First-principles data

We ran RPBE on rescaled r2SCAN geometries on a free-standing 0.59 nm diameter [100] nanowire of TiN in Fm-3m (12 atoms per repeat, as Ti6N6, 300 K, current along the wire) (remark: not checked against measurements) and found that its conductance in the ballistic limit is 4.96 G₀, its area-normalized ballistic conductance is 1.40 ×10¹⁵ S/m², its ballistic G/A as a fraction of the bulk value is 1.28 and its electrical conductivity normalized to the bulk value for the same constant relaxation time is 0.969.
We ran r2SCAN on a free-standing [100] nanowire (d = 1.68 nm) of Ir in Fm-3m (60 atoms per repeat, 300 K, current along the wire) (remark: not checked against measurements; the k-mesh may miscount a channel) and found that its ballistic Landauer conductance at μ − EF = -0.2 eV is 26.3 G₀, its ballistic Landauer conductance at μ − EF = -0.1 eV is 30.5 G₀, its ballistic Landauer conductance at μ − EF = +0.1 eV is 26.6 G₀ and its ballistic Landauer conductance at μ − EF = +0.2 eV is 32.0 G₀.
When a free-standing 0.73 nm diameter [10-10] nanowire of TaN in P-6m2 (20 atoms per repeat, as Ta10N10, 300 K, current along the wire) is calculated with RPBE on rescaled r2SCAN geometries (remark: not checked against measurements; gapped, so only thermal carriers conduct and the value is very unsure), the conductance in the ballistic limit is 0.313 G₀, the area-normalized ballistic conductance is 0.0562 ×10¹⁵ S/m², the ballistic G/A as a fraction of the bulk value is 1.36, the electrical conductivity normalized to the bulk value for the same constant relaxation time is 0.461 and the majority-spin fraction of the ballistic conductance is 38 %.
We ran RPBE on rescaled r2SCAN geometries on a free-standing [110] nanowire (d = 1.02 nm) of NiSi2 in Fm-3m (24 atoms per repeat, as Ni8Si16, 300 K, current along the wire) (remark: not checked against measurements) and found that its ballistic Landauer conductance at μ − EF = -0.2 eV is 5.94 G₀, its ballistic Landauer conductance at μ − EF = -0.1 eV is 6.17 G₀, its ballistic Landauer conductance at μ − EF = +0.1 eV is 6.28 G₀ and its ballistic Landauer conductance at μ − EF = +0.2 eV is 7.13 G₀.
We ran PBEsol on a free-standing [110] nanowire (d = 0.93 nm) of CoAl in Pm-3m (24 atoms per repeat, as Al12Co12, 300 K, current along the wire) (remark: not checked against measurements) and found that its ballistic Landauer conductance at μ − EF = -0.2 eV is 6.76 G₀, its ballistic Landauer conductance at μ − EF = -0.1 eV is 5.74 G₀, its ballistic Landauer conductance at μ − EF = +0.1 eV is 6.30 G₀ and its ballistic Landauer conductance at μ − EF = +0.2 eV is 5.52 G₀.
When a free-standing [110] nanowire (d = 1.26 nm) of Pt in Fm-3m (23 atoms per repeat, 300 K, current along the wire) is calculated with PBEsol + non-self-consistent spin-orbit coupling (remark: not checked against measurements), the conductance in the ballistic limit is 20.2 G₀, the area-normalized ballistic conductance is 1.25 ×10¹⁵ S/m², the ballistic G/A as a fraction of the bulk value is 0.710 and the electrical conductivity normalized to the bulk value for the same constant relaxation time is 0.439.
We ran PBEsol + non-self-consistent spin-orbit coupling on rescaled r2SCAN geometries on a free-standing [111] nanowire (d = 1.56 nm) of IrAl in Pm-3m (74 atoms per repeat, as Al37Ir37, 300 K, current along the wire) (remark: not checked against measurements; the k-mesh may miscount a channel) and found that its ballistic Landauer conductance at μ − EF = -0.2 eV is 6.69 G₀, its ballistic Landauer conductance at μ − EF = -0.1 eV is 7.75 G₀, its ballistic Landauer conductance at μ − EF = +0.1 eV is 5.17 G₀ and its ballistic Landauer conductance at μ − EF = +0.2 eV is 6.43 G₀.
We ran r2SCAN on rescaled PBEsol geometries on a free-standing [10-10] nanowire (d = 0.56 nm) of Co in P6_3/mmc (10 atoms per repeat, 300 K, current along the wire) (remark: not checked against measurements; a lower magnetic state may have been missed) and found that its conductance in the ballistic limit is 4.30 G₀, its area-normalized ballistic conductance is 1.35 ×10¹⁵ S/m², its ballistic G/A as a fraction of the bulk value is 1.31, its electrical conductivity normalized to the bulk value for the same constant relaxation time is 1.30 and its majority-spin fraction of the ballistic conductance is 54 %.